Computed values

Calculations on NaCl-type barium sulfide with r2SCAN+rVV10 yield a formation enthalpy of -2.4 eV/atom. Experiment gives it a formation enthalpy of -463.6 kJ/mol (cubic, 298 K).

Calculations on AgBiW2O8 (silver bismuth tungstate) (space group C2/m) with r2SCAN+rVV10 yield a magnetization M of 0.0 Bohr magnetons per atom.

Calculations on the (110) surface of NaSi2N3 (space group Cmc21) with r2SCAN+rVV10 yield an E_surf of 1.7 J/m^2.

With r2SCAN+U, we obtain for UNiSr2O6 (space group P2_1/c) a volumetric swelling on lithium uptake of 20.9 %, an average Li intercalation voltage of 1.19 V, an E_hull of the Li-filled phase (that phase excluded from the hull) of 149 meV/atom, a lithium uptake in atoms per formula unit of 2 and a mean lithium binding energy at interstitial sites of 1.19 eV.

Calculations on Li in an interstitial position (Li_i) in Sn2Te5 (space group C2/m) with the study of a defect (r2SCAN+rVV10, against HSE06's band edges) yield a mid-gap defect formation energy in the most favourable chemical-potential limit of 0.53 eV and a formation energy of the interstitial with the Fermi level at midgap, referenced to the pure element of -1.24 eV.

Calculations on a (010)-oriented surface of Zn2Ir2B (space group Cmcm) with r²SCAN yield a work function of 3.7 eV.

With r²SCAN, we obtain for KTaO3 (potassium tantalate) (space group Pm-3m) an electronic part of the relative permittivity (εel) of 4.91, a lowest optical phonon frequency ω_opt(Γ) of -20 cm⁻¹ and a highest optical phonon frequency for q → 0 including the nonanalytic term of 798 cm⁻¹. When KTaO3 (Pm-3m) is measured, the electronic permittivity is 4.592.

Calculations on a (0001)-oriented surface of Y8CN3 (space group R-3m) with BEEF-vdW, on RPBE's structures yield an O adsorption energy (BEEF-vdW) of -3.57 eV.